DFT results

formula	symmetry	system	functional	remark	magnetic moment [Bohr magnetons per atom]
Ir2Co3PtAl2	Pmmm, #47	-	HISS	-	0.89
PrSeCl	P4/nmm, #129	lattice fixed to that of PrTeCl	TASK	-	0.67
Ni3AlAg2Cu9	Cm, #8	-	HSE06	-	0.12
PuRu	Pm-3m, #221	+2.4% [110] uniaxial strain, lateral dimensions fixed	r²SCAN	doubtful	2.13